First-principles data

## O vacancy near the a-Al2O3/ZnO(11-20) interface, 4.2 Å into the amorphous Al2O3 from interface 2, at a site bonded to 3 Al
TASK results
remark: one site in one model; shallow levels aren't counted; a lower structure may be missing
stable charge across the gap of ZnO: 2 e